ZrNbC2 (space group R3m, no. 160)
functional: PBEsol
E_f: -0.5 eV/atom

CuHg2GaS4 (space group I-4, no. 82)
functional: r2SCAN
E_f: -0.5 eV/atom

Sn3SSe3Te2 (space group P3m1, no. 156)
functional: rVV10
E_f: -0.2 eV/atom

InAlTe2 (space group I4/mcm, no. 140)
functional: WC
E_f: -0.4 eV/atom

MgAg2SnTe4 (space group I-4, no. 82)
functional: r2SCAN
E_f: -0.4 eV/atom

CaHN (space group I4mm, no. 107)
functional: optB88-vdW
E_f: -0.9 eV/atom

matlockite-type SrFI
functional: SCAN+rVV10
E_f: -3.3 eV/atom

PtNi3Al4 (space group Cmmm, no. 65)
functional: LDA
E_f: -0.8 eV/atom

ScNbP2 (space group R3m, no. 160)
functional: MACE-MPA-0 (machine-learned potential)
E_f: -1.2 eV/atom

TiMo4Al3 (space group I4/mmm)
functional: r2SCAN-L
remark: doubtful: it includes the strain energy of another functional's geometry
E_f: -0.1 eV/atom

In3AlAs2Sb2 (space group Pmm2, no. 25)
functional: PET-OMat-S+D3(BJ) (machine-learned potential)
E_f: -0.1 eV/atom

Li4Be4AsP3 (space group Imm2, no. 44)
functional: r2SCAN
E_f: -0.6 eV/atom

Li2UO4 (space group I4/mmm, no. 139)
functional: BLYP
remark: doubtful: it includes the strain energy of another functional's geometry
E_f: -2.8 eV/atom
experimental value: Li2UO4 (Pnma): formation enthalpy = -1967.4 kJ/mol (298.15 K, solution calorimetry)

Au3Ag (space group Cmmm, no. 65)
functional: r2SCAN+D3(BJ)-ATM+SOC
E_f: 0.0 eV/atom

Ba3CdO4 (space group Cmmm, no. 65)
functional: LDA
remark: doubtful: it includes the strain energy of another functional's geometry
E_f: -2.4 eV/atom

Ba2LaBiO6 (space group C2/m, no. 12)
functional: MACE-MPA-0 (machine-learned potential)
E_f: -2.5 eV/atom